r2SCAN ΔSCF on r2SCAN+rVV10 geometries run on pristine RuAl(110), surface Ru atom (bonded to 6 Al and 4 Ru, and to Si of the adsorbate; 0.1 Å below the adsorbate-free surface's top heavy atom) beside intact adsorbed SiF4, adsorbate coverage of 1.00 per nm² (remark: its lab check passed, but had no case like this; partly dissociated, with a bond stretched by over 18%; at best metastable, as a reacted form is lower) finished: ΔBE(Ru 3d5/2) vs. the substrate peak = 0.10 eV, initial-state component of the Ru 3d5/2 binding energy shift with respect to the substrate line = 0.10 eV, core-hole screening contribution to the Ru 3d5/2 BE shift relative to the substrate signal = 0.00 eV